| crystal | space group | case | functional | calculated bandgap [eV] | observed |
|---|---|---|---|---|---|
| GeO$_{72}$Sr$_{11}$V$_{24}$ | Pm | - | r²SCAN | 1.90 | - |
| CaCd$_{7}$Se$_{4}$Te$_{12}$Zn$_{8}$ | P1 | NSP calculation | HSEsol | 1.78 | - |
| bismuthinite (Bi$_{2}$S$_{3}$) | Pnma | - | HSE06 | 1.97 | band gap 1.25 eV (orthorhombic) |
| Mn$_{2}$NiS$_{4}$ | Imma | - | r²SCAN | 0.00 | - |
| BaF$_{4}$Zn | Cmc2$_{1}$ | - | HSE06 | 7.14 | - |
| vulcanite (CuTe) | - | - | LDA | 0.00 | - |
| AlP$_{3}$Si | Pnma | - | DD-r2SCANH | 0.88 | - |
| InNbO4 | C2/m | - | G0W0 with spin-orbit coupling | 5.55 | - |
| pseudowollastonite-type O$_{3}$SiSr | - | - | evGW0 | 8.20 | - |
| Mo$_{8}$O$_{48}$ReSc$_{15}$ | Fmm2 | - | HSE06 | 1.10 | - |
| Hf4PbC3 | P63/mmc | - | r2SCAN+rVV10 | 0.00 | - |
| Ba$_{5}$Bi$_{2}$Pb | Cmcm | - | r²SCAN | 0.00 | - |
| GdLaO$_{2}$ | I4$_{1}$/amd | - | HSE06 | 0.00 | - |
| GaNO$_{2}$Zn$_{2}$ | Cmc2$_{1}$ | - | HSE06 | 2.38 | - |
| BeCd$_{3}$S$_{4}$ | P$\bar{4}$3m | - | r2SCAN+rVV10 | 2.16 | - |
| B$_{4}$C$_{16}$MnN$_{16}$Zn | P$\bar{3}$m1 | - | HSE06 | 4.57 | - |